First-principles data

r2SCAN+rVV10 predicts that Li₂TlAlTe₄ (I-4, no. 82) has a field gradient Vzz (Te) of -35.6 ×10²¹ V/m² and a field gradient's asymmetry (Te) of 0.89.
r2SCAN+rVV10 gives Cd₃PI₂Cl (Pm, no. 6) a field gradient Vzz (P) of 1.31 ×10²¹ V/m², a field gradient's asymmetry (P) of 0.58, a field gradient Vzz (Cl) of -9.16 ×10²¹ V/m², a field gradient's asymmetry (Cl) of 0.24, a quadrupole coupling size (Cl) of 18.1 MHz and a highest NQR line (Cl) of 9.13 MHz.
r2SCAN gives Sc3NiIr2 (P4/mmm) a field gradient Vzz (Ni) of -0.16 ×10²¹ V/m², a field gradient's asymmetry (Ni) of 0.00, a quadrupole coupling size (Ni) of 0.635 MHz and a highest NQR line (Ni) of 0.317 MHz.
r2SCAN predicts that Gd10Si8O3 (P6/mmm) has a field gradient Vzz (O) of -6.86 ×10²¹ V/m², a field gradient's asymmetry (O) of 0.07, a quadrupole coupling size (O) of 4.24 MHz and a highest NQR line (O) of 1.27 MHz.
r2SCAN predicts that Cd₃BeS₄ (P-43m, no. 215) has a field gradient Vzz (Cd) of 7.90 ×10²¹ V/m², a field gradient's asymmetry (Cd) of 0.00, a field gradient Vzz (Be) of 0.00 ×10²¹ V/m², a field gradient Vzz (S) of 2.00 ×10²¹ V/m², a field gradient's asymmetry (S) of 0.00 and a quadrupole coupling size (S) of 3.36 MHz.
r2SCAN+rVV10 gives Pb₂MgO₂Cl₂ (C2/m, no. 12) a field gradient Vzz (O) of -2.40 ×10²¹ V/m², a field gradient's asymmetry (O) of 0.49, a quadrupole coupling size (O) of 1.49 MHz, a highest NQR line (O) of 0.427 MHz, a field gradient Vzz (Cl) of -1.48 ×10²¹ V/m² and a field gradient's asymmetry (Cl) of 0.83.
r2SCAN gives Ca2Ni2Ga3 (C2/m) a field gradient Vzz (Ca) of -3.44 ×10²¹ V/m², a field gradient's asymmetry (Ca) of 0.55, a quadrupole coupling size (Ca) of 3.39 MHz, a highest NQR line (Ca) of 0.703 MHz, a field gradient Vzz (Ni) of 2.97 ×10²¹ V/m² and a field gradient's asymmetry (Ni) of 0.92.
r2SCAN predicts that ordered AgIn₀.₅Ga₀.₅ (R-3m, no. 166) has a field gradient Vzz (Ga) of -6.15 ×10²¹ V/m², a field gradient's asymmetry (Ga) of 0.00, a quadrupole coupling size (Ga) of 25.4 MHz and a highest NQR line (Ga) of 12.7 MHz.
r2SCAN predicts that BiV3O9 (C2221) has a field gradient Vzz (Bi) of 18.6 ×10²¹ V/m², a field gradient's asymmetry (Bi) of 0.89, a quadrupole coupling size (Bi) of 190 MHz and a highest NQR line (Bi) of 29.5 MHz.
r2SCAN gives BaMnPoO₆ (P312, no. 149) a field gradient Vzz (Ba) of -12.5 ×10²¹ V/m², a field gradient's asymmetry (Ba) of 0.00, a quadrupole coupling size (Ba) of 71.2 MHz, a highest NQR line (Ba) of 35.6 MHz, a field gradient Vzz (Mn) of 0.50 ×10²¹ V/m² and a field gradient's asymmetry (Mn) of 0.13.
r2SCAN predicts that BaIrAgIn₂ (P4/mmm, no. 123) has a field gradient Vzz (In) of -37.9 ×10²¹ V/m², a field gradient's asymmetry (In) of 0.14, a quadrupole coupling size (In) of 708 MHz and a highest NQR line (In) of 118 MHz.
r2SCAN predicts that Zr3CoAu (C2/m) has a field gradient Vzz (Co) of 7.53 ×10²¹ V/m², a field gradient's asymmetry (Co) of 0.41, a quadrupole coupling size (Co) of 76.5 MHz and a highest NQR line (Co) of 16.1 MHz.